Calculated properties

formula	space group	case	method	remark	result
a-InGaZnO (In:Ga:Zn = 2:3:1)	-	H atom (neighbours In at 1.77 Å (which has 4 O), Zn at 1.92 Å (4 O); nearest O at 2.61 and 2.74 Å) at an O vacancy holding one H (charge +1; as H on metal; the missing O was bonded to 1 In, 1 Ga and 1 Zn; nearest metals In at 1.7 Å, Zn at 2.1 Å, Ga at 2.4 Å, In at 3.2 Å and In at 3.4 Å)	r2SCAN	such values missed their lab check, which had only other elements; a learned potential made the glass; includes a lasting rearrangement of the glass	C_Q(²H) 0.052 MHz; EFG asymmetry parameter η 0.37
bare Rh(111)	-	band of the symmetric Si-C stretch of CH3 bonded to Si (one mode per cell) at the reacting site after the step SiMe3(NMe2) → SiMe3* + NMe2*, 1.0 nm² cell	rev-vdW-DF2	the product may have lower forms	mean length of the bonds involved in the stretch 1.902 Å
zinc blende GaP	-	Zn(Ga)–v(P) pair, charge +2, atom: Ga with 3 P at 2.29 to 2.30 Å, 2.9 Å from the defect	r2SCAN	-	ground-state q_Bader(Ga) 0.74 e; Bader charge difference Δq of Ga (defective minus pristine crystal) -0.06 e
indium zinc oxide (amorphous, 1 In per 1 Zn)	-	O atom (bonded to 2 In and 2 Zn; 2.83 Å from the defect) at an O vacancy holding one H (charge +1; as H on metal; the missing O was bonded to 1 In and 2 Zn; nearest metals Zn at 1.8 Å, Zn at 1.9 Å, In at 2.4 Å, In at 3.4 Å and Zn at 3.5 Å)	HSE06 on r2SCAN geometries	such values missed their lab check; a learned potential made the glass	¹⁷O quadrupolar coupling constant C_Q -2.31 MHz
4H-SiC	P63mc	Al(Si)–Al(Si) pair, 4H, charge -1, S = 1/2, two hexagonal Si sites, approx. Cs symmetry	HSE06	-	total spin-up minus spin-down population of the Al atoms 0.06 electrons; total spin-up minus spin-down population of the C atoms 0.93 electrons; total spin-up minus spin-down population of the Si atoms 0.01 electrons
galena (PbS)	Fm-3m	interstitial P, with the pure elements as reservoirs	HSE06	a lower state may be missing; not checked against measurements	formation energy for EF in the middle of the band gap 2.49 eV; most stable charge state with the Fermi level at midgap 3 e; charge-state +3 formation energy (EF at the VB maximum) 1.29 eV; charge-state -1 formation energy (EF at the VB maximum) 3.04 eV
gaseous MgCp(NHtBu)	-	name: (tert-butylamido)(cyclopentadienyl)magnesium	G0W0@ωB97X-D3(BJ)//ωB97X-D3(BJ)	-	binding energy of occupied level 1 counted down from the HOMO, degenerate levels counted once 7.7 eV
a-InGaZnO (In:Ga:Zn = 1:1:2)	-	O atom (bonded to 2 In and 2 Zn; 3.64 Å from the defect) at interstitial H (charge -1; as a hydroxyl; nearest metals Zn at 2.4 Å, In at 2.6 Å, In at 2.7 Å, Ga at 2.9 Å and Zn at 2.9 Å)	LAK on r2SCAN geometries	such values missed their lab check; a learned potential made the glass; it may ionize in a larger cell; metals trap two of the electrons, and in HSE06 such forms are almost never as stable as charge +1; includes a lasting rearrangement of the glass; the sign means little, as η is near 1	¹⁷O quadrupolar coupling constant C_Q -1.38 MHz
Ta4N3	I4/mmm	Rh on N's site, vacancy-ordered rock-salt structure, the lowest of the inequivalent sites	r2SCAN	not checked against measurements; the ideal crystal is unstable in this method	dissolution energy of Rh with bulk Rh and N2 as reference states 6.74 eV
ferroelectric orthorhombic HfO2	-	La(Hf) defect, charge +2, spin 3/2, about C1 symmetry, nucleus: O with 1 O at 2.08 Å and 4 Hf at 2.20 to 2.32 Å, 6.33 Å from the atom with the most spin	r2SCAN on HSE06 geometries	a lower, rearranged state exists; the ground state is unsure; the defect's images may have set the spin's place; the electron may be partly the host's own; in a test radical the isotropic part was over 25% off the all-electron value	isotropic hyperfine interaction with the oxygen-17 nucleus -27.7 MHz; ¹⁷O anisotropic hfi parameter (A∥ − a)/2 -20.6 MHz
adsorbate-free Ru(0001)	-	C atom (bonded to 3 H and C; one of 8 alike) of intact adsorbed Hf(OiPr)4, adsorbate coverage of 0.63 per nm²	r2SCAN+rVV10	-	minimum bond distance r_min(C–H) 1.09 Å; longest C–H bond length 1.10 Å; bonded C–C distance 1.52 Å; perpendicular height above the outermost heavy atom of the adsorbate-free substrate 3.4 Å
α-Al2O3	R-3c	C on O's site next to a vacancy of O, net spin 0 μB at charge +2 and 1 μB at charge +1, in a metastable form at charge +2	r2SCAN	a lower electronic state was found; such values missed their lab check	reorganisation energy λ for q = +2, starting at the q = +1 equilibrium geometry 1.22 eV; reorganisation energy λ for q = +1, starting at the q = +2 equilibrium geometry 3.19 eV
Cu2O	Pn-3m	Zn on Cu's site next to a vacancy of O, charge -1	r2SCAN	such values missed their lab check, which had only other elements	ΔEB(Cu 2p) w.r.t. perfect bulk (initial-state approx., 1 atom, 1.9 Å from defect center) -0.39 eV; ΔEB(Cu 2p) w.r.t. perfect bulk (initial-state approx., 1 atom, 2.0 Å from defect center) -0.41 eV; ΔEB(Cu 2p) w.r.t. perfect bulk (initial-state approx., 1 atom, 2.2 Å from defect center) -0.53 eV; initial-state Cu 2p core-level binding energy shift relative to the pristine crystal, averaged over 2 atoms at 3.1 Å from the defect center (lower value of 2 inequivalent site types at that distance) -0.44 eV; initial-state chemical shift of the copper 2p binding energy, referenced to the perfect lattice, for the atom with the higher value of 2 distinct kinds lying 3.1 Å from the centre of the defect -0.31 eV; ΔEB(Cu 2p) w.r.t. perfect bulk (initial-state approx., 1 atom, 3.2 Å from defect center) -0.27 eV
polar orthorhombic HfO2 (space group 29) with a cation-site Ti fraction of 6.25%	-	lattice-matched to the polar phase's (001) plane under +1% biaxial strain, own minimum-energy orientation, cation disorder from a single Hf30Ti2O64 SQS	r2SCAN+rVV10	not checked against measurements	min(apc, bpc, cpc) 4.977 Å; intermediate-length cell edge in the pseudocubic setting 5.048 Å; longest pseudocubic axis 5.274 Å
Si3H8* dissociation to SiH3SiHSiH3* + H* over F-precovered (15.4 nm⁻²), Si-terminated C54-TiSi2(111)	-	simulation cell of 1.36 nm² in the surface plane	r2SCAN+rVV10//rev-vdW-DF2	the same calculation in rev-vdW-DF2 missed its lab check on clean surfaces' barriers; the surface itself rearranges; the layer rearranges into a lower form than its reference; an adsorbed state may be short-lived; it may split as it lands; the layer has a lower arrangement that the search missed; counts from the reactant's rearranged layer; the top may be too high, as its layer is in a higher form than the reactant's; may include a further rebuilding of the surface	forward activation barrier from the adsorbed reactant 2.60 eV
beta-Ga2O3	C2/m	Fe on Ga's site next to Zn on Ga's site, charge 0, spin 2, on the Ga site with 4 O at a mean 1.84 Å and the Ga site with 6 O at a mean 2.00 Å, about C1 symmetry, nucleus: Fe with 6 O at 1.75 to 2.13 Å, part of the defect and with the most spin	PBEsol on HSE06 geometries	transition-metal guests' couplings missed their lab check; the orbital term is left out, and may be large	A_iso(⁵⁷Fe) -14.7 MHz; ⁵⁷Fe dipolar hyperfine parameter A_dip (A∥ = A_iso + 2A_dip) -4.12 MHz